formula & space group & experiment & theory & remark & formation energy [eV/atom] \\
\hline
LiFeHfTiO$_{6}$ & R3 & - & WC & doubtful: it includes the strain energy of another functional's geometry & -2.6 \\
CoMgIn$_{3}$ & Pm-3m & - & PET-OMat-S (machine-learned potential) & - & 0.1 \\
RuCu$_{4}$Ni$_{4}$ & I4/mmm & - & r2SCAN & - & 0.1 \\
NaAlPb2O6 & R3 & - & HSE06 & - & -1.5 \\
Sc2AsO & R-3m & - & SevenNet-0 (machine-learned potential) & doubtful: it relaxed to a cell whose proportions differ from the given one's by over 8% & -2.0 \\
In$_{3}$AlAs$_{2}$Sb$_{2}$ & P3m1 & - & r2SCAN & - & -0.3 \\
Y$_{4}$HfZrAs$_{5}$P & Cm & - & revTPSS & doubtful: it includes the strain energy of another functional's geometry & -1.5 \\
Ti$_{2}$Br$_{3}$ClI$_{2}$ & Pm & - & r²SCAN+D3(BJ) & doubtful: it includes the strain energy of another functional's geometry & -1.5 \\
LaY$_{3}$Hf$_{3}$ & Amm2 & - & PET-OMAD-S (machine-learned potential) & - & 0.2 \\
LaAu6 & C2/c & - & HSE06 & doubtful: it includes the strain energy of another functional's geometry & -0.5 \\
In$_{5}$AlAs$_{2}$P$_{4}$ & P1 & - & PBEsol & - & -0.3 \\
Au3GaSn & P21/m & - & r²SCAN+SOC & doubtful: it includes the strain energy of another functional's geometry & -0.1 \\
Nb$_{3}$V$_{3}$IrAu & R3 & - & LDA & doubtful: it includes the strain energy of another functional's geometry & -0.2 \\
Zr$_{6}$AlN & R-3 & - & N12 & doubtful: it includes the strain energy of another functional's geometry & -0.5 \\
YScTe & P4/nmm & - & PBEsol & - & -1.0 \\
FeCu$_{8}$ & I4/mmm & - & optB88-vdW & not the ground state; doubtful: it includes the strain energy of another functional's geometry & 0.1 \\
Mg$_{3}$WRh$_{4}$ & I4/mmm & - & PBEsol & - & -0.4 \\
TlHgInBrCl$_{5}$ & P1 & - & r2SCAN & - & -1.1 \\
Fe$_{2}$Co$_{5}$Ge & Pbam & - & HSE06 & doubtful: it includes the strain energy of another functional's geometry & -0.1 \\
Th$_{4}$N$_{2}$Bi$_{2}$SO & C222 & - & PBEsol & - & -1.7 \\
Sc$_{4}$Y$_{4}$As$_{4}$Bi$_{3}$Sb & R3m & - & PET-OMat-S (machine-learned potential) & - & -1.1 \\
In3Al3NP5 & P3m1 & - & SCAN & - & -0.4 \\
lithium peroxide (LiO) & Pnma & Li2O2 (P63/mmc): formation enthalpy = -151.2 kcal/mol, or -1.639 eV/atom (298 K) & r2SCAN & - & -1.5 \\
Y$_{2}$CuAl$_{3}$ & P6$_{3}$/mmc & - & HSE06 & doubtful: it includes the strain energy of another functional's geometry & -0.5 \\
MgHfNi & P-62m & - & HSE06 & - & -0.1 \\
Cs$_{3}$TlGa$_{2}$O$_{6}$ & C2/m & - & PBEsol & - & -1.3 \\
ZrRh & Cmcm & - & optPBE-vdW & - & -0.8 \\
TaWCN & P-6m2 & - & r²SCAN+SOC & doubtful: it includes the strain energy of another functional's geometry & -0.6 \\
Ru$_{3}$CuAl$_{4}$ & P4/mmm & - & rMS-RPBEl & doubtful: it includes the strain energy of another functional's geometry & -0.7 \\
Mg$_{4}$La$_{3}$Ag$_{4}$ & Immm & - & PET-OMat-S (machine-learned potential) & - & -0.3 \\
La$_{3}$SiC$_{2}$O$_{9}$F$_{3}$ & Amm2 & - & SevenNet-l3i5 (machine-learned potential) & - & -2.8 \\
CoPtCu & I4mm & - & r2SCAN & doubtful: it includes the strain energy of another functional's geometry & 0.0 \\